Simulation summary

Calculations on W substituting for Sc at the Σ3 (112)[1-10] symmetric tilt grain boundary in L12 Al3Sc (substituting on the most compressed Sc site, one solute atom per 1.64 nm²) with r²SCAN (remark: not checked against measurements) yield a solute segregation energy, referenced to a substitutional site in bulk Al$_3$Sc (negative values favour segregation) of -1.23 eV. Calculations on interstitial molecular N$_2$ in amorphous indium gallium oxide (In:Ga = 1:1) with HISS (remark: a learned potential made the glass; not checked against measurements; a lower hop is often missed; one hop doesn't show how mobile it is) yield a standard deviation across sites adjoining voids of the lowest barrier height ΔE‡ for one-step relocation of N$_2$ (net charge 0) of 1.18 eV. Calculations on an Al atom (bonded to 3 H and N, and to 3 Mo of the surface) of intact adsorbed AlH3(NMe3) on clean Mo(110) surface (0.89 nm⁻² coverage) with PBEsol ΔSCF on r2SCAN+rVV10 geometries (remark: not checked against measurements; at best metastable, as a reacted form is lower) yield a core-level Al 2p3/2 binding-energy shift (relative to Al bonded to 3 H and N in gaseous AlH3(NMe3), after adding the adsorbate-free surface's work function) of -0.54 eV. With r²SCAN, we obtain for a Ga atom (bonded to 4 O; 3.98 Å from the defect) at an O vacancy holding one H (charge +1; as H on metal; the missing O was bonded to 1 In and 2 Ga; nearest metals Ga at 1.6 Å, In at 2.3 Å, Ga at 2.7 Å, Ga at 2.9 Å and Ga at 3.2 Å) in amorphous ternary oxide containing indium and gallium in a mole ratio of 1 to 5 (remark: not checked against measurements; a learned potential made the glass; includes a lasting rearrangement of the glass; without the cell's charged background, about 0.2 eV higher per unit of positive charge; with the core hole its sign may differ) an initial-state chemical shift of the Ga 1s binding energy from its mean in the defect-free film of -0.15 eV and a ΔE$_B$(Ga 1s, initial state) with respect to the same site in the defect-free cell of 0.54 eV. Calculations on an In atom (bonded to 5 O; 2.80 Å from the defect) at an O vacancy with one H 3.6 Å away (charge -1; as H on metal; the missing O was bonded to 2 In and 1 Ga; the metals nearest to the vacant site are Zn at 1.5 Å, In at 1.9 Å, Zn at 2.1 Å, Zn at 2.6 Å and Ga at 3.0 Å) in amorphous phase of InGaZnO$_4$ (270 K/ps quench) with r²SCAN (remark: not checked against measurements; a learned potential made the glass; metals trap two of the electrons, and in HSE06 such forms are almost never as stable as charge +1; includes a lasting rearrangement of the glass; without the cell's charged background, about 0.2 eV higher per unit of positive charge; with the core hole its sign may differ) yield an initial-state chemical shift of the In 1s binding energy from its mean in the defect-free film of 0.15 eV and a ΔE$_B$(In 1s, initial state) with respect to the same site in the defect-free cell of 0.17 eV. Calculations on the Si-terminated (021) surface of C49-TiSi$_2$ containing one Ir-on-Ti point defect at a depth of 4.2 Å (a<c<b cell choice) with RPBE on rescaled rev-vdW-DF2 geometries (remark: the same calculation in rev-vdW-DF2 missed its lab check on pure metals; the real surface would probably be partly covered by its own adatoms) yield an energy to replace one titanium atom with iridium using the elemental solids as reservoirs of 2.01 eV and an energy of segregation from the corresponding site 4.5 Å deep to this site (negative if favorable) of -0.03 eV. Calculations on the gas-phase ligand exchange WH2Cl3 + SiH4 → WH3Cl2 + SiH3Cl with ωB97X-D3(BJ) (remark: a structure keeps a stray imaginary mode) yield a W–Cl bond distance (reacting bond, first reactant) of 2.26 Å, a Mayer bond order of the first reactant's reacting tungsten–chlorine bond of 1.14 and a W Hirshfeld charge (first reactant) of 0.44 e. Calculations on Ga at the coincidence interface of Mo(110) with β-Si3N4(0001) (one solute atom per 1.05 nm², matched at 15:2 surface cells, rotated by 19.5°, Si3N4 strained by 3.6% and 1.5%) with RPBE (remark: not checked against measurements; an idealized interface, with no sites tried inside the Si3N4) yield a solute segregation energy to the lowest-energy site from a substitutional site in bulk Mo (negative if bound) of -0.68 eV. With HSE, we obtain for V_Al near the interface of coherently strained Al$_{0.5}$Ga$_{0.5}$N on GaN(0001) (1.0 Å from interface 2 into the Al$_{0.5}$Ga$_{0.5}$N facing the N-polar (000$\bar{1}$) face of GaN, bonded to 4 N) (remark: one site in one model; this method missed its lab check) an A$_{iso}$(14N) of the atom with the highest spin population, q = -2 of 34.8 MHz. With r²SCAN, we obtain for polar orthorhombic (Pca21) ZrO2 with Ho on 6.25% of the cation sites and compensating vacancies on 1.56% of the O sites (stress-free, one quasi-random Zr30Ho2O63 cell, uniform polarization reversal through the tetragonal structure) (remark: the same calculation in r2SCAN+rVV10 missed its lab check; real films switch at far lower fields) a forward intrinsic coercive field (maximum-slope estimate from the switching path) of 7.7 MV/cm and an E$_c$,int from the path's maximum slope, backward direction of 5.8 MV/cm. Calculations on a Ga atom (with a share of the trapped electrons; neighbours O at 1.94, 1.94 and 2.23 Å; H at 1.76 Å; nearest metal Ga at 2.50 Å; 1.74 Å from the defect) at an O vacancy with one H 3.0 Å away (charge -1; as H on metal; the missing O was bonded to 2 Ga and 2 Zn; the metals nearest to the vacant site are Ga at 1.1 Å, Ga at 1.7 Å, Zn at 2.5 Å, Ga at 3.2 Å and Zn at 3.4 Å) in amorphous Ga-Zn oxide (Ga:Zn = 2:1) with HSE06 ΔSCF on r2SCAN geometries (remark: not checked against measurements; a learned potential made the glass; metals trap two of the electrons; includes a lasting rearrangement of the glass; without the cell's charged background, about 0.2 eV higher per unit of positive charge) yield a Ga 2p chemical shift in binding energy, referenced to the average of all Ga sites in the defect-free film of -0.45 eV. Calculations on an O atom (bonded to 2 Ga and 1 Zn; 3.13 Å from the defect) at interstitial H (charge +1; as a hydroxyl; nearest metals Ga at 2.4 Å, Zn at 2.5 Å, Ga at 2.6 Å, Zn at 3.1 Å and Zn at 3.1 Å) in amorphous ternary oxide containing gallium and zinc in a mole ratio of 1 to 1 with HSE06 on r2SCAN geometries (remark: such values missed their lab check; a learned potential made the glass; includes a lasting rearrangement of the glass) yield a ¹⁷O C_Q of 5.32 MHz. With GGA-PBEsol, we obtain for the band of the free N-H stretch of hydrogen-bonded NH2 bonded to Hf and Si (one mode per cell) at the reacting site after the step N-H* + HfBr4 → N-HfBr3* + HBr on β-Si3N4(0001) with 6.0 NH2 and 6.0 NH per nm² (1.5 nm² cell) (remark: not checked against measurements; the product may have lower forms) a per-cell infrared absorption intensity for light polarized normal to the surface of 13 km/mol. With LAK ΔSCF on r2SCAN geometries, we obtain for an O atom (neighbours Ga at 1.87 Å (which has 4 O), Ga at 1.87 Å (4 O), Ga at 1.88 Å (5 O); 3.82 Å from the defect) at an O vacancy holding one H (charge +1; as H on metal; the missing O was bonded to 1 In and 2 Ga; nearest metals Ga at 2.0 Å, In at 2.1 Å, Ga at 2.2 Å, Ga at 3.1 Å and In at 3.6 Å) in amorphous InGaZnO_x (In/Ga/Zn molar ratio 1/4/1) (remark: not checked against measurements; a learned potential made the glass; without the cell's charged background, about 0.2 eV higher per unit of positive charge) an O 1s chemical shift in binding energy, referenced to the average of all O sites in the defect-free film of 0.49 eV. Calculations on the complex formed by Sn substituting for Hf and Li at an interstitial site (Sn$_\text{Hf}$–Li$_\text{i}$) in m-hafnium oxide (ground-state structure at each charge state q) with HSE (remark: not checked against measurements) yield a lowest of the three principal elastic dipole components, charge -1, Fermi level pinned to the VBM (positive = lattice dilation) of 19.5 eV, a middle principal elastic dipole moment at charge -1, Fermi level at VBM (sign convention: positive expands the crystal) of 22.7 eV and a maximum eigenvalue of the elastic dipole tensor P$_{ij}$ for q = -1 and E$_F$ = E$_{VBM}$ (positive = expansive) of 23.9 eV. With PBEsol ΔSCF on r2SCAN+rVV10 geometries, we obtain for a surface Ta atom (bonded to 5 N, and to O of the adsorbate; 0.5 Å below the adsorbate-free surface's top heavy atom; one of 4 alike) beside intact adsorbed Ti(OiPr)4 on structurally distorted (100)-oriented cubic TaN with a bare surface (0.65 nm⁻² coverage) (remark: its lab check passed, but had no case like this; the thin slab distorts; the surface is metastable, as it has a lower form; the slab is probably too thin, so it may be 0.4 eV off) a XPS chemical shift of Ta 4f7/2 from the substrate component of -0.10 eV.